First-principles data

Compound & Symmetry & System & Theory & a-axis κph within one 100 nm crystallite [W/mK] & b-axis κph within one 100 nm crystallite [W/mK] & c-axis κph within one 100 nm crystallite [W/mK] \\
\hline
LiLa(CO3)2 & C2/c, No. 15 & temp. 600 K & r2SCAN meta-GGA & 1.7 & 1.2 & 1.3 \\
RbZr2(PO4)3 & R-3c & at 300 K & r2SCAN meta-GGA & 1.5 & 1.5 & 1.6 \\